First-principles data

compound, symmetry, case, theory, result, expt.
cubic PbZrO₃, -, -, r2SCAN, incompressibility 171 GPa, "PbZrO3 (orthorhombic (I), Pbam): bulk modulus = 154 GPa (Birch-Murnaghan fit with K' fixed at 4, high-pressure X-ray diffraction)"
Ba2FeTaO6, Fm-3m, at 600 K, r²SCAN+U, median mean free path of heat-carrying phonons 6.1 nm; median phonon group velocity (heat-carrying modes) 2.8 km/s; median τ of heat-carrying phonons 3.1 ps, -